Simulation summary

TlAl3Te5 [No. 198] by r2SCAN meta-GGA => lattice thermal conductivity along a at 300 K by the Boltzmann equation in r2SCAN 0.52 W/(m K), lattice thermal conductivity along b at 300 K by the Boltzmann equation in r2SCAN 0.52 W/(m K), lattice thermal conductivity along c at 300 K by the Boltzmann equation in r2SCAN 0.52 W/(m K), free path beyond which half of the heat is carried at 300 K by the Boltzmann equation in r2SCAN 27.5 nm, mean lattice thermal conductivity with one isotope of each element at 300 K by the Boltzmann equation in r2SCAN 0.53 W/(m K), share of the heat-carrying phonons' scattering that is by four-phonon collisions at 300 K by the Boltzmann equation in r2SCAN 10.3 %
wolframite-type ScNbO4 by r2SCAN meta-GGA => lattice thermal conductivity along a at 300 K by the Boltzmann equation in r2SCAN 8.79 W/(m K), lattice thermal conductivity along b at 300 K by the Boltzmann equation in r2SCAN 5.70 W/(m K), lattice thermal conductivity along c at 300 K by the Boltzmann equation in r2SCAN 10.46 W/(m K), free path beyond which half of the heat is carried at 300 K by the Boltzmann equation in r2SCAN 22.8 nm, mean lattice thermal conductivity with one isotope of each element at 300 K by the Boltzmann equation in r2SCAN 8.32 W/(m K), share of the heat-carrying phonons' scattering that is by four-phonon collisions at 300 K by the Boltzmann equation in r2SCAN 3.7 %
Mg2ZnSe2S [Cmc21] by r2SCAN meta-GGA => lattice thermal conductivity along a at 300 K by the Boltzmann equation in r2SCAN 9.84 W/(m K), lattice thermal conductivity along b at 300 K by the Boltzmann equation in r2SCAN 10.83 W/(m K), lattice thermal conductivity along c at 300 K by the Boltzmann equation in r2SCAN 11.17 W/(m K), free path beyond which half of the heat is carried at 300 K by the Boltzmann equation in r2SCAN 143.5 nm, mean lattice thermal conductivity with one isotope of each element at 300 K by the Boltzmann equation in r2SCAN 11.03 W/(m K), share of the heat-carrying phonons' scattering that is by four-phonon collisions at 300 K by the Boltzmann equation in r2SCAN 10.8 %
Ag2ZnGeTe4 [No. 7] by r2SCAN+rVV10 => lattice thermal conductivity along a at 300 K by the Boltzmann equation in r2SCAN 1.05 W/(m K), lattice thermal conductivity along b at 300 K by the Boltzmann equation in r2SCAN 0.85 W/(m K), lattice thermal conductivity along c at 300 K by the Boltzmann equation in r2SCAN 0.80 W/(m K), free path beyond which half of the heat is carried at 300 K by the Boltzmann equation in r2SCAN 52.0 nm, mean lattice thermal conductivity with one isotope of each element at 300 K by the Boltzmann equation in r2SCAN 0.91 W/(m K), share of the heat-carrying phonons' scattering that is by four-phonon collisions at 300 K by the Boltzmann equation in r2SCAN 18.7 %
SrLa2C6 [No. 4] by r2SCAN meta-GGA => lattice thermal conductivity along a at 300 K by the Boltzmann equation in r2SCAN 3.32 W/(m K), lattice thermal conductivity along b at 300 K by the Boltzmann equation in r2SCAN 2.77 W/(m K), lattice thermal conductivity along c at 300 K by the Boltzmann equation in r2SCAN 3.00 W/(m K), free path beyond which half of the heat is carried at 300 K by the Boltzmann equation in r2SCAN 30.8 nm, mean lattice thermal conductivity with one isotope of each element at 300 K by the Boltzmann equation in r2SCAN 3.02 W/(m K), share of the heat-carrying phonons' scattering that is by four-phonon collisions at 300 K by the Boltzmann equation in r2SCAN 9.2 %
Zr3WN6 [No. 36] by r2SCAN meta-GGA => lattice thermal conductivity along a at 300 K by the Boltzmann equation in r2SCAN 7.06 W/(m K), lattice thermal conductivity along b at 300 K by the Boltzmann equation in r2SCAN 4.63 W/(m K), lattice thermal conductivity along c at 300 K by the Boltzmann equation in r2SCAN 7.74 W/(m K), free path beyond which half of the heat is carried at 300 K by the Boltzmann equation in r2SCAN 45.2 nm, mean lattice thermal conductivity with one isotope of each element at 300 K by the Boltzmann equation in r2SCAN 6.52 W/(m K), share of the heat-carrying phonons' scattering that is by four-phonon collisions at 300 K by the Boltzmann equation in r2SCAN 2.9 %
Sc4C3 [No. 220] by r2SCAN meta-GGA => lattice thermal conductivity along a at 300 K by the Boltzmann equation in r2SCAN 10.56 W/(m K), lattice thermal conductivity along b at 300 K by the Boltzmann equation in r2SCAN 10.56 W/(m K), lattice thermal conductivity along c at 300 K by the Boltzmann equation in r2SCAN 10.56 W/(m K), free path beyond which half of the heat is carried at 300 K by the Boltzmann equation in r2SCAN 19.1 nm, share of the heat-carrying phonons' scattering that is by four-phonon collisions at 300 K by the Boltzmann equation in r2SCAN 12.2 %, lattice thermal conductivity in its best direction at 300 K by the Boltzmann equation in r2SCAN 10.56 W/(m K)
MgAl2SiAs4 [No. 63] by r2SCAN meta-GGA => lattice thermal conductivity along a at 300 K by the Boltzmann equation in r2SCAN 10.78 W/(m K), lattice thermal conductivity along b at 300 K by the Boltzmann equation in r2SCAN 9.72 W/(m K), lattice thermal conductivity along c at 300 K by the Boltzmann equation in r2SCAN 15.59 W/(m K), free path beyond which half of the heat is carried at 300 K by the Boltzmann equation in r2SCAN 112.7 nm, mean lattice thermal conductivity with one isotope of each element at 300 K by the Boltzmann equation in r2SCAN 12.08 W/(m K), share of the heat-carrying phonons' scattering that is by four-phonon collisions at 300 K by the Boltzmann equation in r2SCAN 12.0 %